According to HSE06, the (110) surface of Co₂AgAl₃ (space group #123) (10.0-Å-thick slab) has a computed VBM–CBM gap of 0.0 eV.

According to r2SCAN, Mn₂FeAl (space group #225) (remark: not the ground state) has a V/N of 13 Å³/atom.

At the HSE06 level, HgZn₃S₃Se (space group #160) shows a computed VBM–CBM gap of 1.8 eV.

At the PET-OMat-S (machine-learned potential) level, PtCo2Cu2Al5 (space group C2/m) shows a formation energy from the elements of -0.5 eV atom⁻¹.